With HSEsol, we obtain for orthorhombic ZrNbO₄F (P222₁, no. 17) a volume of 12.9 Å³ per atom.
With G₀W₀@r2SCAN, before the exciton, we obtain for beta-Al2TiO5 (Cmcm) a calculated band gap by G0W0, before the exciton of 5.73 eV.
Calculations on a tetragonal SrMg₂Ga₂N₄(100) slab (P4/m, no. 83) with r2SCAN yield a surface energy of 1.41 J/m².
Calculations on orthorhombic Ni₂Ir (Immm, no. 71) with r2SCAN+rVV10 yield a shear modulus of 122 GPa and a Young's modulus of 317 GPa.
Calculations on a rhombohedral Bi₂GeTe₄(0001) slab (R-3m, no. 166) with r2SCAN+rVV10 yield a semilocal electron affinity of 4.26 eV and a semilocal ionisation energy of 4.87 eV.
Calculations on Sb2Te2S (R-3m) with r2SCAN+rVV10 yield an energy of formation of -0.19 eV per atom.
With PBEsol, we obtain for Sc8Si7O24(PO4) (Cm) an energy of formation of -3.16 eV per atom.
With r2SCAN, we obtain for Si as a dilute alloying solute in hexagonal MgTa₂N₃ (P6₃/mcm, no. 193) a heat of solution of Si on N's site of 4.88 eV, a heat of solution of Si on N's site at saturation of 5.92 eV and a change of volume by one atom of Si on N's site of 13.7 Å³.